formula  space group  case  functional  remark  ⁷³Ge isotropic HF parameter a [MHz]  ⁷³Ge anisotropic hf coupling A_aniso (A∥ = A_iso + 2A_aniso) [MHz]
zinc-blende SiGe  F-43m  Cu on Si's site, an ordered alloy, charge -2, spin 1/2, about Cs symmetry, nucleus: Ge with 1 Cu at 2.32 Å and 3 Si at 2.37 to 2.42 Å, 3.72 Å from the atom with the most spin, mean of 2 alike  HSE06  the isotropic part lacks core polarization  -26.9  -3.09
diamond-cubic germanium  No. 227  divacancy, at the measured lattice, charge -1, spin 1/2, about Cs symmetry, nucleus: Ge with 3 Ge at 2.47 to 2.54 Å, 4.49 Å from the atom with the most spin, mean of 2 alike  PBEsol on HSE06 geometries  this charge is never the stable one; another electronic state than HSE06's; may be spin-contaminated; the isotropic part lacks core polarization  -61.2  -2.61
rutile germanium(IV) oxide  -  germanium-site vacancy, charge -1, spin 1/2, about Cs symmetry, nucleus: Ge with 6 O at 1.77 to 1.96 Å, 3.48 Å from the atom with the most spin, mean of 2 alike  PBEsol on HSE06 geometries  the state is in doubt; the isotropic part lacks core polarization  -2.41  -0.17